The (110) surface of ScHfIr2 (P4/mmm) (8.8 Å film) was studied in r2SCAN meta-GGA (remark: doubtful), where its N(E) within ~0.2 eV of EF equals 0.589 states/eV per atom.
A (001) slab of As1 Pd4 (P4̄2₁c) (11.3 Å thick) was studied in r²SCAN+SOC, where its N(E) within ~0.2 eV of EF equals 0.590 states/eV per atom.
A (110) slab of Al5 In1 (P4/mmm) (4.2 Å thick) was studied in HSE06 hybrid DFT (remark: doubtful), where its N(E) within ~0.2 eV of EF equals 0.469 states/eV per atom.
Within optB88-vdW, a (001) slab of C2 O1 Ti4 (C2/m) (13.9 Å thick) is found to have a N(E) within ~0.2 eV of EF of 0.602 states/eV per atom.
A (001) slab of La1 Te3 Zr1 (C2/m) (9.4 Å thick) was studied in HSE12s, where its N(E) within ~0.2 eV of EF equals 0.489 states/eV per atom.
Co1 Cu1 Lu1 P2 (I4̄m2) was studied in DFT-LDA, where its N(E) within ~0.2 eV of EF equals 0.307 states/eV per atom.
A (101̄0) slab of Al3 Au2 Cu1 Hf3 (P6̄2m) (11.6 Å thick) was studied in HISS, where its N(E) within ~0.2 eV of EF equals 0.441 states/eV per atom.
Within DFT (PBEsol), the (11-20) surface of LaHg2 (P6/mmm) (5.0 Å film) is found to have a N(E) within ~0.2 eV of EF of 1.341 states/eV per atom.